First-principles data

## tetragonal Sr<sub>4</sub>AsBiO (I4mm), on the lattice of Sr4PBiO
PBEsol results
remark: doubtful
static k value: 21.4

## monoclinic LuInSi<sub>2</sub>O<sub>7</sub> (C2)
LDA results
mean atomic volume: 12.0 Å³ per atom

## trigonal CaYZn<sub>2</sub>Ge<sub>2</sub> (P-3m1)
HSE06 results
formation energy from the elements: -0.63 eV atom⁻¹

## monoclinic PbGe<sub>3</sub>O<sub>8</sub> (P2/m), on the lattice of SnGe3O8
HLE17 results
calculated band gap: 0.99 eV

## tetragonal Zr<sub>2</sub>PdSb<sub>3</sub> (P-4m2)
LDA+SOC results
electronic density of states near the Fermi level (within about 0.2 eV): 0.543 states/eV per atom

## orthorhombic LiTlCl<sub>2</sub> (Cmcm), +3% biaxial strain in the (010) plane, other dimensions held
PBEsol results
lowest optical-branch frequency at the BZ center (negative for an imaginary mode): -32.78 cm-1
mean electronic dielectric constant ε<sub>∞</sub>: 3.615
mean long-wavelength refractive index: 1.901

## orthorhombic Ir<sub>2</sub>NiCuAl<sub>4</sub> (Cmmm)
PBEsol results
calculated band gap: 0.00 eV

## trigonal InPbCrF<sub>6</sub> (P3)
rVV10 results
lowest optical-branch frequency at the BZ center (negative for an imaginary mode): 68.15 cm-1

## WNbC2 (Amm2)
LDA results
remark: doubtful: it includes the strain energy of another functional's geometry
formation energy from the elements: -0.23 eV atom⁻¹

## orthorhombic SrYAl<sub>2</sub>Ga<sub>2</sub> (Imm2)
r2SCAN+D3(BJ) results
calculated band gap: 0.00 eV

## Ba3ZrAl2O9 (P-3m1)
r2SCAN results
mean atomic volume: 12.9 Å³ per atom

## MgAgCl3 (P-31m)
HSE06 results
calculated band gap: 4.64 eV

## orthorhombic Ti<sub>4</sub>ZnCoN<sub>2</sub> (Amm2), +1.2% biaxial strain in the (010) plane
LDA results
electronic density of states near the Fermi level (within about 0.2 eV): 0.630 states/eV per atom

## tetragonal LaV<sub>2</sub>Si<sub>2</sub>C (P4/mmm), on the lattice of LaMo2Si2C
OFR2 results
electronic density of states near the Fermi level (within about 0.2 eV): 0.714 states/eV per atom

## cubic Na<sub>2</sub>PbZnF<sub>6</sub> (Fm-3m)
DD-r2SCANH results
calculated band gap: 7.04 eV

## trigonal ordered HfS<sub>1.5</sub>Te<sub>0.5</sub> (P3m1)
rVV10 results
electronic density of states near the Fermi level (within about 0.2 eV): 0.255 states/eV per atom
VRH shear modulus G: 22.06 GPa
Young's modulus (Voigt–Reuss–Hill average): 54.94 GPa
elastic stiffness coefficient c<sub>11</sub>: 112.2 GPa
elastic stiffness coefficient c<sub>12</sub>: 23.44 GPa
elastic stiffness coefficient c<sub>13</sub>: 11.92 GPa